cubic Hf<sub>4</sub>C<sub>3</sub>N in No. 221, Nb<sub>Hf</sub> center (next to 6 C), sublattice concentration 1/16 / DFT-PBE / electronic DOS in a window of about ±0.4 eV centered on the Fermi energy 0.207 states/eV per atom
MoTe<sub>2</sub>, sheet / HSEsol / electron affinity χ 3.58 eV
orthorhombic ordered Si<sub>0.5</sub>Ge<sub>0.5</sub> in No. 51 / DFT-r2SCAN / theoretical electronic band gap 0.58 eV [expt.: Si0.5Ge0.5 (alloy, amorphous): optical gap = 1.43 eV (film, hydrogenated a-Si,Ge:H, about 50 at.% Ge, magnetron sputtered, Tauc plot)]
Sn3Se2Te in P-3m1 / HSE06@PBE (remark: doubtful: the gap is so narrow that the bands may be crossed or inverted) / theoretical electronic band gap 0.03 eV